{"compound": "SeS", "space_group": "P2", "method": "B3LYP", "remark": "doubtful: it includes the strain energy of another functional's geometry", "mixing enthalpy (reference states: Se and S, both in space group P3121) [meV/atom]": 31.08}
{"compound": "SeS11", "space_group": "C2", "method": "r2SCAN+rVV10", "remark": "doubtful: it includes the strain energy of another functional's geometry", "mixing enthalpy (reference states: Se and S, both in space group P3121) [meV/atom]": 9.582}
{"compound": "SeS3", "space_group": "P3121", "method": "r2SCAN+D3(BJ)", "remark": "doubtful: it includes the strain energy of another functional's geometry", "mixing enthalpy (reference states: Se and S, both in space group P3121) [meV/atom]": 27.83}
{"compound": "SeS2", "space_group": "C2", "method": "PBE+D3(BJ)", "mixing enthalpy (reference states: Se and S, both in space group P3121) [meV/atom]": 27.34}